formula  space group  case  method  result
B2 ZrPt  -  -  G0W0 from r2SCAN  inelastic lifetime τ of 2 eV electrons in the G0W0 approximation 2.7 fs; inelastic mean free path (IMFP) of 2 eV electrons from G₀W₀ 1.89 nm; inelastic mean free path (IMFP) of 5 eV electrons from G₀W₀ 0.6 nm; G0W0 quasiparticle lifetime of holes 2 eV below the Fermi level 3.6 fs; inelastic mean free path (IMFP) of 2 eV holes from G₀W₀ 2.7 nm
ZrNb2C2  R-3m, #166  -  G0W0 from r2SCAN  inelastic lifetime τ of 2 eV electrons in the G0W0 approximation 7.4 fs; inelastic mean free path (IMFP) of 2 eV electrons from G₀W₀ 4.1 nm; inelastic mean free path (IMFP) of 5 eV electrons from G₀W₀ 0.8 nm; G0W0 quasiparticle lifetime of holes 2 eV below the Fermi level 6.9 fs; inelastic mean free path (IMFP) of 2 eV holes from G₀W₀ 2.1 nm
NiAs-type NiTe  P63/mmc, #194  -  G0W0 from r2SCAN  inelastic lifetime τ of 2 eV electrons in the G0W0 approximation 3.4 fs; inelastic mean free path (IMFP) of 2 eV electrons from G₀W₀ 1.8 nm; inelastic mean free path (IMFP) of 5 eV electrons from G₀W₀ 2.7 nm; G0W0 quasiparticle lifetime of holes 2 eV below the Fermi level 3.4 fs; inelastic mean free path (IMFP) of 2 eV holes from G₀W₀ 0.38 nm
Ni2CoSe4  Cm, #8  -  G0W0 from r2SCAN  inelastic lifetime τ of 2 eV electrons in the G0W0 approximation 2.8 fs; inelastic mean free path (IMFP) of 2 eV electrons from G₀W₀ 0.7 nm; inelastic mean free path (IMFP) of 5 eV electrons from G₀W₀ 2.1 nm; G0W0 quasiparticle lifetime of holes 2 eV below the Fermi level 3.7 fs; inelastic mean free path (IMFP) of 2 eV holes from G₀W₀ 0.33 nm
Ta3SiN2  P63/mmc, #194  start: r²SCAN  G0W0 from r2SCAN  inelastic lifetime τ of 2 eV electrons in the G0W0 approximation 5.1 fs; inelastic mean free path (IMFP) of 2 eV electrons from G₀W₀ 2.4 nm; G0W0 quasiparticle lifetime of holes 2 eV below the Fermi level 6.4 fs; inelastic mean free path (IMFP) of 2 eV holes from G₀W₀ 2.3 nm; inelastic mean free path (IMFP) of 5 eV electrons from G₀W₀ 0.7 nm
Sc2InS  R-3m, #166  -  G0W0 from r2SCAN  inelastic lifetime τ of 2 eV electrons in the G0W0 approximation 4.88 fs; inelastic mean free path (IMFP) of 2 eV electrons from G₀W₀ 1.3 nm; inelastic mean free path (IMFP) of 5 eV electrons from G₀W₀ 0.6 nm; G0W0 quasiparticle lifetime of holes 2 eV below the Fermi level 3.8 fs; inelastic mean free path (IMFP) of 2 eV holes from G₀W₀ 1.7 nm
L12 Cu3Ag  Pm-3m  -  G0W0 from r2SCAN  inelastic lifetime τ of 2 eV electrons in the G0W0 approximation 13.4 fs; inelastic mean free path (IMFP) of 2 eV electrons from G₀W₀ 19.4 nm; inelastic mean free path (IMFP) of 5 eV electrons from G₀W₀ 3.2 nm; G0W0 quasiparticle lifetime of holes 2 eV below the Fermi level 22.8 fs; inelastic mean free path (IMFP) of 2 eV holes from G₀W₀ 3.6 nm
In3Te2Se2  C2/m, #12  -  G0W0 from r2SCAN  inelastic lifetime τ of 2 eV electrons in the G0W0 approximation 5.5 fs; inelastic mean free path (IMFP) of 2 eV electrons from G₀W₀ 2.3 nm; inelastic mean free path (IMFP) of 5 eV electrons from G₀W₀ 1.7 nm; G0W0 quasiparticle lifetime of holes 2 eV below the Fermi level 7.3 fs; inelastic mean free path (IMFP) of 2 eV holes from G₀W₀ 3.5 nm
Ta3Mo  Immm, #71  -  G0W0 from r2SCAN  inelastic lifetime τ of 2 eV electrons in the G0W0 approximation 10.4 fs; inelastic mean free path (IMFP) of 2 eV electrons from G₀W₀ 6.7 nm; inelastic mean free path (IMFP) of 5 eV electrons from G₀W₀ 0.9 nm; G0W0 quasiparticle lifetime of holes 2 eV below the Fermi level 3.7 fs; inelastic mean free path (IMFP) of 2 eV holes from G₀W₀ 1.1 nm
ScRu6P4  P-6m2  -  G0W0 from r2SCAN  inelastic lifetime τ of 2 eV electrons in the G0W0 approximation 10.4 fs; inelastic mean free path (IMFP) of 2 eV electrons from G₀W₀ 1.4 nm; inelastic mean free path (IMFP) of 5 eV electrons from G₀W₀ 0.6 nm; G0W0 quasiparticle lifetime of holes 2 eV below the Fermi level 4.3 fs; inelastic mean free path (IMFP) of 2 eV holes from G₀W₀ 0.7 nm
V3N2  R-3c  -  G0W0 from r2SCAN  inelastic lifetime τ of 2 eV electrons in the G0W0 approximation 3.0 fs; inelastic mean free path (IMFP) of 2 eV electrons from G₀W₀ 0.6 nm; inelastic mean free path (IMFP) of 5 eV electrons from G₀W₀ 0.2 nm; G0W0 quasiparticle lifetime of holes 2 eV below the Fermi level 5.0 fs; inelastic mean free path (IMFP) of 2 eV holes from G₀W₀ 1.18 nm
Sc2ZrN3  C2/m  start: r²SCAN  G0W0 from r2SCAN  inelastic lifetime τ of 2 eV electrons in the G0W0 approximation 5.0 fs; inelastic mean free path (IMFP) of 2 eV electrons from G₀W₀ 3.58 nm; G0W0 quasiparticle lifetime of holes 2 eV below the Fermi level 7.0 fs; inelastic mean free path (IMFP) of 2 eV holes from G₀W₀ 3.5 nm; inelastic mean free path (IMFP) of 5 eV electrons from G₀W₀ 0.8 nm
Ca4GaSi3  Pmm2  -  G0W0 from r2SCAN  inelastic lifetime τ of 2 eV electrons in the G0W0 approximation 5.2 fs; inelastic mean free path (IMFP) of 2 eV electrons from G₀W₀ 2.1 nm; inelastic mean free path (IMFP) of 5 eV electrons from G₀W₀ 0.5 nm; G0W0 quasiparticle lifetime of holes 2 eV below the Fermi level 4.4 fs; inelastic mean free path (IMFP) of 2 eV holes from G₀W₀ 1.6 nm
CrB-type ScSi  -  -  G0W0 from r2SCAN  inelastic lifetime τ of 2 eV electrons in the G0W0 approximation 6.1 fs; inelastic mean free path (IMFP) of 2 eV electrons from G₀W₀ 2.6 nm; inelastic mean free path (IMFP) of 5 eV electrons from G₀W₀ 0.5 nm; G0W0 quasiparticle lifetime of holes 2 eV below the Fermi level 7.9 fs; inelastic mean free path (IMFP) of 2 eV holes from G₀W₀ 2.8 nm
Hf4C3Sb  P63/mmc, #194  -  G0W0 from r2SCAN  inelastic lifetime τ of 2 eV electrons in the G0W0 approximation 9.7 fs; inelastic mean free path (IMFP) of 2 eV electrons from G₀W₀ 3.9 nm; inelastic mean free path (IMFP) of 5 eV electrons from G₀W₀ 0.9 nm
Y5Au2  C2/c, #15  -  G0W0 from r2SCAN  inelastic lifetime τ of 2 eV electrons in the G0W0 approximation 3.4 fs; inelastic mean free path (IMFP) of 2 eV electrons from G₀W₀ 0.5 nm; inelastic mean free path (IMFP) of 5 eV electrons from G₀W₀ 0.2 nm; G0W0 quasiparticle lifetime of holes 2 eV below the Fermi level 1.7 fs; inelastic mean free path (IMFP) of 2 eV holes from G₀W₀ 0.4 nm
CsTl4Sb2  R-3m, #166  start: r²SCAN  G0W0 from r2SCAN  inelastic lifetime τ of 2 eV electrons in the G0W0 approximation 6.3 fs; inelastic mean free path (IMFP) of 2 eV electrons from G₀W₀ 4.5 nm; G0W0 quasiparticle lifetime of holes 2 eV below the Fermi level 3.5 fs; inelastic mean free path (IMFP) of 2 eV holes from G₀W₀ 1.4 nm; inelastic mean free path (IMFP) of 5 eV electrons from G₀W₀ 1.14 nm
YAl3Ge3  P63/mmc, #194  start: r²SCAN  G0W0 from r2SCAN  inelastic lifetime τ of 2 eV electrons in the G0W0 approximation 15.0 fs; inelastic mean free path (IMFP) of 2 eV electrons from G₀W₀ 5.9 nm; G0W0 quasiparticle lifetime of holes 2 eV below the Fermi level 11.2 fs; inelastic mean free path (IMFP) of 2 eV holes from G₀W₀ 5.4 nm; inelastic mean free path (IMFP) of 5 eV electrons from G₀W₀ 1.8 nm
Ba3CaGa3  P63/mmc, #194  -  G0W0 from r2SCAN  inelastic lifetime τ of 2 eV electrons in the G0W0 approximation 5.0 fs; inelastic mean free path (IMFP) of 2 eV electrons from G₀W₀ 1.0 nm; inelastic mean free path (IMFP) of 5 eV electrons from G₀W₀ 0.3 nm; G0W0 quasiparticle lifetime of holes 2 eV below the Fermi level 1.4 fs; inelastic mean free path (IMFP) of 2 eV holes from G₀W₀ 0.4 nm
Ta2N  P-31m  -  G0W0 from r2SCAN  inelastic lifetime τ of 2 eV electrons in the G0W0 approximation 8.1 fs; inelastic mean free path (IMFP) of 2 eV electrons from G₀W₀ 3.2 nm; inelastic mean free path (IMFP) of 5 eV electrons from G₀W₀ 0.5 nm; G0W0 quasiparticle lifetime of holes 2 eV below the Fermi level 9.5 fs; inelastic mean free path (IMFP) of 2 eV holes from G₀W₀ 2.15 nm
ZrRuSi  P-62m, #189  -  G0W0 from r2SCAN  inelastic lifetime τ of 2 eV electrons in the G0W0 approximation 7.6 fs; inelastic mean free path (IMFP) of 2 eV electrons from G₀W₀ 1.8 nm; inelastic mean free path (IMFP) of 5 eV electrons from G₀W₀ 0.7 nm; G0W0 quasiparticle lifetime of holes 2 eV below the Fermi level 8.1 fs; inelastic mean free path (IMFP) of 2 eV holes from G₀W₀ 1.6 nm
InSn2Te3  P-3m1, #164  -  G0W0 from r2SCAN  inelastic lifetime τ of 2 eV electrons in the G0W0 approximation 13.4 fs; inelastic mean free path (IMFP) of 2 eV electrons from G₀W₀ 12.9 nm; inelastic mean free path (IMFP) of 5 eV electrons from G₀W₀ 2.51 nm; G0W0 quasiparticle lifetime of holes 2 eV below the Fermi level 9.8 fs; inelastic mean free path (IMFP) of 2 eV holes from G₀W₀ 7.2 nm
ordered SrGa1.5Al0.5  P-6m2, #187  -  G0W0 from r2SCAN  inelastic lifetime τ of 2 eV electrons in the G0W0 approximation 4.6 fs; inelastic mean free path (IMFP) of 2 eV electrons from G₀W₀ 2.9 nm; inelastic mean free path (IMFP) of 5 eV electrons from G₀W₀ 1.13 nm; G0W0 quasiparticle lifetime of holes 2 eV below the Fermi level 2.0 fs; inelastic mean free path (IMFP) of 2 eV holes from G₀W₀ 1.4 nm
Sc5MgAl4  P4/mmm, #123  -  G0W0 from r2SCAN  inelastic lifetime τ of 2 eV electrons in the G0W0 approximation 3.4 fs; inelastic mean free path (IMFP) of 2 eV electrons from G₀W₀ 0.9 nm; inelastic mean free path (IMFP) of 5 eV electrons from G₀W₀ 0.3 nm; G0W0 quasiparticle lifetime of holes 2 eV below the Fermi level 4.9 fs; inelastic mean free path (IMFP) of 2 eV holes from G₀W₀ 2.68 nm